Calculated properties

| Formula | Space group | System | Functional | Remark | Theoretical Eg [eV] |
|---|---|---|---|---|---|
| Cu2AsBr | #156 | - | PBE+D3(BJ) | - | 0.00 |
| WTiO4 | I-4m2 | +1.5% biaxial strain in the (001) plane | LDA | - | 0.00 |
| Ag2YPS4 | #12 | on the lattice of Ag2BiPS4 | PBEsol | doubtful: the gap is so narrow that the bands may be crossed or inverted | 0.03 |
| Bi3SbTe6 | - | 2D sheet, -2.4% uniaxial strain along a shortest lattice vector | HSE06@PBE | - | 1.26 |